{"formula": "Cu5ZnGa2", "sg": "P4/mmm, tetragonal", "xc": "r2SCAN", "formation energy [eV per atom]": -0.09}
{"formula": "Sr2Pt5Cu5", "sg": "Pmmm, orthorhombic", "xc": "r2SCAN", "mean Bader charge (Sr) [e]": 1.45, "mean Bader charge (Pt) [e]": -0.70, "mean Bader charge (Cu) [e]": 0.12}
{"formula": "ScSnH", "sg": "P-6m2, hexagonal", "xc": "r2SCAN", "width of hyperbolic range [eV]": 0.60, "mean interband ε2 from 800 to 2500 nm": 7.2}
{"formula": "C6H6F4N4O8", "sg": "P21/c, monoclinic", "xc": "r2SCAN+rVV10 shifted to the HSE06 gap", "onset of direct absorption at 1 per μm [eV]": 5.89, "theoretical onset above band gap [eV]": 0.01, "onset of direct absorption at 10 per μm [eV]": 5.94, "direct absorption at 589 nm [per μm]": 0.00, "efficiency of an ideal solar cell 0.5 μm thick by direct absorption [%]": 0.0}
{"formula": "NbP4O12", "sg": "C2/c", "xc": "r2SCAN shifted to the HSE06 gap", "refractive index at 589 nm (along b)": 1.66, "refractive index at 589 nm (at 46° from c)": 1.67, "refractive index at 589 nm (at 14° from a)": 1.75}
{"formula": "CaScGa2", "sg": "P4/mmm", "xc": "r2SCAN", "absorption of a small sphere in water (400 to 700 nm) [μm²/μm³]": 15, "absorption of a small sphere in water (700 to 1350 nm) [μm²/μm³]": 6.0}
{"formula": "SrAg3Sb2", "sg": "C2/m", "xc": "r2SCAN+rVV10", "colour CIELAB (L*)": 73, "colour CIELAB (a*)": 1, "colour CIELAB (b*)": -3, "colour CIELAB (C*)": 3}
{"formula": "Sc6SiTe5", "sg": "C2/m", "xc": "r2SCAN", "plasma frequency [eV]": 2.62, "rms Fermi velocity [×10⁵ m/s]": 3.21, "resistivity times mean free path [×10⁻¹⁶ Ω m²]": 24.8, "lowest plasma frequency [eV]": 2.42, "highest plasma frequency [eV]": 2.83, "resistivity times mean free path along best axis [×10⁻¹⁶ Ω m²]": 21.3}
{"formula": "ScAlSi", "sg": "Cmcm, orthorhombic", "xc": "r2SCAN", "mean Bader charge (Sc) [e]": 1.48, "mean Bader charge (Al) [e]": 1.01, "mean Bader charge (Si) [e]": -2.50}
{"formula": "Cs2C2 (cesium acetylide)", "sg": "P-62m, hexagonal", "xc": "r2SCAN", "electrons per atom (filled shells, Cs 5p)": 5.9, "band centre from the valence band top (filled shells, Cs 5p) [eV]": -8.39, "electrons per atom (filled shells, C 2p)": 3.3, "band centre from the valence band top (filled shells, C 2p) [eV]": -1.25}
{"formula": "Rb2LiAlBr6", "sg": "P-3m1", "xc": "HSE06", "theoretical band gap [eV]": 4.34}
{"formula": "K2NpGeSe4", "sg": "P2/m, monoclinic", "xc": "r2SCAN+rVV10", "volume [Å³ per atom]": 28.3}
{"formula": "Gd6FeBi2", "sg": "P-62m", "xc": "r2SCAN+rVV10", "formation energy [eV per atom]": -0.57}
{"formula": "Sc5NiRh4", "sg": "P4/mmm", "xc": "r2SCAN", "interband ε2 (0.5 eV)": 92, "interband ε2 (0.75 eV)": 45, "interband ε2 (1 eV)": 30, "interband ε2 (1.25 eV)": 22, "interband ε2 (1.5 eV)": 15, "interband ε2 (2 eV)": 9.1}
{"formula": "ScRu4Ga3", "sg": "Pmmm", "xc": "r2SCAN", "states at the Fermi level per eV per atom of its element (Sc 3d)": 0.13, "states at the Fermi level per eV per atom of its element (Ru 4d)": 1.00, "states at the Fermi level per eV per atom of its element (Ga 4s)": 0.017, "states at the Fermi level per eV per atom of its element (Ga 4p)": 0.14}
{"formula": "Pd2Au2Sn", "sg": "Imma, orthorhombic", "xc": "r2SCAN", "permittivity at 633 nm (ε1)": -6.8, "permittivity at 633 nm (ε2)": 14}